Simulation summary

HSE06 on r2SCAN+rVV10 geometries gives non-polar orthorhombic (Pbcn) HfO2 with Sc on 6.25% of the cation sites and compensating vacancies on 1.56% of the O sites (clamped to the polar phase's (001) plane at 0% biaxial strain, in its own lowest orientation, one quasi-random Hf30Sc2O63 cell) (remark: not checked against measurements) a highest occupied state relative to that of the polar Pca2_1 film (anion alignment) of -0.33 eV and a conduction band minimum relative to that of the polar Pca21 film (aligned at the anions) of 0.02 eV.

HSE06 on r2SCAN geometries predicts that an O atom (bonded to 1 Ga and 2 Zn; 1.95 Å from the defect) at interstitial H (charge +1; as a hydroxyl; nearest metals Zn at 2.4 Å, Zn at 2.5 Å, Ga at 2.6 Å, Zn at 2.7 Å and Ga at 3.0 Å) in amorphous Ga-Zn oxide (Ga:Zn = 2:1) (remark: such values missed their lab check; a learned potential made the glass; includes a lasting rearrangement of the glass) has a NQCC C_Q for ¹⁷O of 4.04 MHz.